DFT results

Compound; Space group; Theory; Remark; Result
Al₅BaPdRh; No. 44; r2SCAN meta-GGA; -; "L* value 77; a* value 4; b* value 5; C* 6"
RbCa2Ta3O10; P4/mmm; r²SCAN shifted to the HSE06 gap; -; "energy at which direct absorption first reaches 1 per micrometre 4.88 eV; calculated blueshift of the absorption onset from the bandgap 1.19 eV; energy at which direct absorption first reaches 10 per micrometre 5.75 eV; α_direct at λ = 589 nm 0.00 per μm; η_max of an ideal 0.5 μm thick solar cell (direct transitions only) 0.0 %"
In(NH3)2F3; C2/m; r²SCAN + spin-orbit coupling; -; r2SCAN band gap with spin-orbit coupling 5.03 eV
C₂₀H₁₆N₄O₄; No. 2; r²SCAN+rVV10; -; "electron effective mass me* at 3° from a 3.3 m0; electron effective mass me* at 11° to [11̄1̄] 9.3 m0; electron effective mass me* at 6° to [011̄] 33 m0"
CoF₈K₃Rb₃; No. 166; HSE06 hybrid DFT; -; calculated Eg (direct) 4.35 eV
Cu₂NbPd₂; No. 12; r2SCAN meta-GGA; -; "ħω_p (intraband, unscreened) 3.47 eV; minimum Drude plasma frequency over polarization directions 2.32 eV; lowest plasmon energy 11.84 eV; solar absorptivity of the opaque material 43 %; visible transmittance T_vis at a film thickness of 10 nm 19 %; energy width ΔE of the hyperbolic window 0.00 eV"
N₂Sn₂Sr₃; No. 11; r²SCAN+rVV10; -; "average Bader charge of Sr 1.41 e; average Bader charge of Sn -0.33 e; average Bader charge of N -1.79 e"
DyGe₂Ir; No. 71; r2SCAN meta-GGA; -; ΔEf -0.88 eV atom⁻¹
Ga₅Yb; No. 139; r2SCAN meta-GGA; -; "energy width ΔE of the hyperbolic window 0.00 eV; average interband ε₂ between 800 and 2500 nm 41"
CsRbCoI4; P21/m; r²SCAN+U+rVV10; -; atomic volume 43.4 A^3/atom
Ni₇Ti; No. 187; r2SCAN meta-GGA; -; "real part of the dielectric constant at a wavelength of 633 nm -2.9; imaginary part of the dielectric constant at a wavelength of 633 nm 26"
Co₇Si; No. 225; r2SCAN meta-GGA; -; "G 85.3 GPa; modulus of elasticity 225 GPa; Poisson's ratio (μ) 0.32; theoretical density 8.46 g/cm³; bulk modulus 205 GPa; universal anisotropy factor AU 2.6"
RbHgPaCl6; P-31c; r²SCAN+rVV10; -; "electric field gradient (EFG) Vzz at chlorine nuclei 3.61 ×10²¹ V/m²; EFG asymmetry parameter η at the Cl site 0.37; Cl NQCC (absolute value) 7.13 MHz; frequency of the uppermost Cl NQR line 3.65 MHz"
RbAgPdF5; Imma; r2SCAN meta-GGA; -; calculated energy gap for the semiconducting spin direction 1.89 eV
SnZn₃; No. 2; r2SCAN meta-GGA; -; "n(Zn 3d) per atom summed over filled states 10; DOS-weighted average of E − EF over occupied Zn 3d states -7.85 eV; n(Sn 5s) per atom summed over filled states 1.8; DOS-weighted average of E − EF over occupied Sn 5s states -7.40 eV; n(Sn 5p) per atom summed over filled states 3.6; DOS-weighted average of E − EF over occupied Sn 5p states -3.25 eV"
H₈O₈PdSr₂; No. 14; r2SCAN meta-GGA; -; "n(Pd 4d) per atom summed over filled states 7.9; DOS-weighted average of E − E_VBM over occupied Pd 4d states -3.21 eV; n(O 2p) per atom summed over filled states 5.0; DOS-weighted average of E − E_VBM over occupied O 2p states -2.61 eV; n(H 1s) per atom summed over filled states 0.3; DOS-weighted average of E − E_VBM over occupied H 1s states -5.40 eV"
IrMgY₂; No. 123; r2SCAN meta-GGA; -; g(EF) 0.67 per eV per atom
Bi₂GeRh₃; No. 36; r2SCAN meta-GGA; -; ρλ along the worst axis 28.6 ×10⁻¹⁶ Ω m²
La4GeSiSe2; Imma; r²SCAN+rVV10; -; "average volume of lanthanum atoms by Bader partitioning 23.8 Å^3; average volume of germanium atoms by Bader partitioning 36.4 Å^3; average volume of silicon atoms by Bader partitioning 36.3 Å^3; average volume of selenium atoms by Bader partitioning 34.8 Å^3"
spinel FeLu₂S₄; -; r2SCAN meta-GGA; -; Curie–Weiss temperature -59 K
AlPt₂; No. 51; r2SCAN meta-GGA; -; "real part of the dielectric constant at a wavelength of 633 nm -2.9; imaginary part of the dielectric constant at a wavelength of 633 nm 37"
AuCu₃Sc₂; No. 99; r2SCAN meta-GGA; -; "interband ε2 at 0.5 eV 21; interband ε2 at 0.75 eV 11; interband ε2 at 1 eV 11; interband ε2 at 1.25 eV 17; interband ε2 at 1.5 eV 15; interband ε2 at 2 eV 15"
Sr6In2O; Fm-3m; r2SCAN meta-GGA; -; "N_4d(EF) of Sr in states/(eV·Sr atom) 0.56; N_5s(EF) of In in states/(eV·In atom) 0.010; N_5p(EF) of In in states/(eV·In atom) 1.30; N_2p(EF) of O in states/(eV·O atom) 0.004"
AuLaMgPt; No. 160; r2SCAN meta-GGA; -; "volume-specific absorption cross-section σ_abs/V of a small sphere in H₂O (400–700 nm) 21 μm²/μm³; volume-specific absorption cross-section σ_abs/V of a small sphere in H₂O (700–1350 nm) 6.3 μm²/μm³"
HfZrAg3; P4/nmm; r2SCAN meta-GGA; -; ρλ along the worst axis 71.5 ×10⁻¹⁶ Ω m²
MoRu₃; No. 59; r2SCAN meta-GGA; -; "volume-specific absorption cross-section σ_abs/V of a small sphere in H₂O (400–700 nm) 6.4 μm²/μm³; volume-specific absorption cross-section σ_abs/V of a small sphere in H₂O (700–1350 nm) 2.8 μm²/μm³"
Na3WF7; Cm; r²SCAN+U; -; "calculated Eg (direct) 3.99 eV; calculated band gap including spin-orbit coupling 3.85 eV"
β-cerium disulfide; -; r2SCAN meta-GGA; -; "n(Ce 5d) per atom summed over filled states 1.8; n(Ce 4f) per atom summed over filled states 1.2; DOS-weighted average of E − EF over occupied Ce 4f states -0.44 eV; n(S 3p) per atom summed over filled states 4.5; DOS-weighted average of E − EF over occupied S 3p states -3.52 eV"
F₅MnY; No. 15; r²SCAN+U; -; mean Mn spin moment together with the spin it induces in its surroundings 5 Bohr magnetons
Eu3BiV4O16; C222; r2SCAN meta-GGA; -; "n(Bi 6p) per atom summed over filled states 1.1; DOS-weighted average of E − E_VBM over occupied Bi 6p states -3.97 eV; n(V 3d) per atom summed over filled states 2.9; DOS-weighted average of E − E_VBM over occupied V 3d states -3.22 eV; n(O 2p) per atom summed over filled states 4.8; DOS-weighted average of E − E_VBM over occupied O 2p states -2.21 eV"
Ba₂In₃SnZn₄; No. 115; r2SCAN meta-GGA; -; "shortest Zn–In distance 2.73 Å; shortest Zn–Sn distance 2.84 Å; shortest Ba–Zn distance 3.60 Å"
Er5C2Br9; P21/c; r²SCAN+rVV10; 4f levels left out; calculated Eg (direct) 0.99 eV